Formula; Symmetry; Method; Theoretical minimum direct band gap [eV]
rhombohedral Pb4S3Se; R-3m, rhombohedral; HSE06 hybrid DFT; 0.734